Calculated properties

Within SCAN, trigonal Cu3O (P-31m, #162) is found to have a net magnetic moment of 0.00 μB/atom. Within r2SCAN meta-GGA, monoclinic Ru2Ba12O15 (C2/m, #12) is found to have a net magnetic moment of 0.03 μB/atom. Within r2SCAN meta-GGA, La2Mn3RhP4 (P-4m2) (remark: the magnetic order is undecided) is found to have a net magnetic moment of 0.38 μB/atom. tetragonal Al5BaSi2 (P4/mmm, #123) was studied in DFT (PBEsol), where its net magnetic moment equals 0.00 μB/atom. Within r2SCAN meta-GGA, orthorhombic V2CuO5 (Pnma, #62) is found to have a net magnetic moment of 0.00 μB/atom. Within HSE06 hybrid DFT, CuPt-ordered GaAs0.5P0.5 is found to have a net magnetic moment of 0.00 μB/atom. Within HSEsol, BaY2Te4 (Pnma) is found to have a net magnetic moment of 0.00 μB/atom. Within r2SCAN meta-GGA, Y2SbO2 (I4/mmm) is found to have a net magnetic moment of 0.00 μB/atom. Within r2SCAN+rVV10, KTh2O2Te2Cl (P4/nmm) is found to have a net magnetic moment of 0.00 μB/atom. tetragonal zirconium orthogermanate (I4_1/amd, #141) was studied in r2SCAN meta-GGA, where its net magnetic moment equals 0.00 μB/atom. Within r2SCAN meta-GGA, MgTi2B6 (P6/mmm) is found to have a net magnetic moment of 0.00 μB/atom. Within r2SCAN+D4, triclinic W3V2O14 (P1, #1) is found to have a net magnetic moment of 0.00 μB/atom. Within r2SCAN meta-GGA, α-lead(II) orthovanadate is found to have a net magnetic moment of 0.00 μB/atom. orthorhombic Na2KAs (Pmmn, #59) was studied in HSEsol, where its net magnetic moment equals 0.00 μB/atom. Within HSE06 hybrid DFT, tetragonal ordered Sn0.25Ge0.75 (I-42d, #122) is found to have a net magnetic moment of 0.00 μB/atom. Within r2SCAN meta-GGA, LiHf4Ta14Re16Bi4 (Cm) is found to have a net magnetic moment of 0.00 μB/atom.